A Si atom (in C3H7Cl2Si; bonded to C and 2 Cl, and to O of the surface) of the adsorbed product of the step O-H* + Si(nPr)Cl3 → O-Si(nPr)Cl2* + HCl on amorphous SiO2 with 4.1 OH per nm² (coverage 0.69 per nm²) was studied in r²SCAN on r²SCAN+rVV10 geometries (remark: one small patch, and a learned potential made the glass; the surface is metastable, as it has a lower form; the product may have lower forms), where its Bader effective charge of silicon in the ground state equals 2.93 e, its final-state partial charge on Si from Bader analysis, including the charge of the core hole equals 2.41 e and its Bader electrons gained by the adsorbate upon core-hole creation (overestimates the charge transfer) equals 0.21. A surface Si atom (bonded to 3 Si, and to F of the adsorbate; 1.3 Å below the adsorbate-free surface's top heavy atom) beside reacted ClF3 (split into Cl (on Si) and 3 × F (on Si)) on H-terminated Si(100)-(2×1) (one H per dimer atom) (0.85 nm⁻² coverage) was studied in r²SCAN on r²SCAN+rVV10 geometries (remark: other products may be lower), where its Bader effective charge of silicon in the ground state equals 0.68 e and its final-state partial charge on Si from Bader analysis, including the charge of the core hole equals -0.36 e.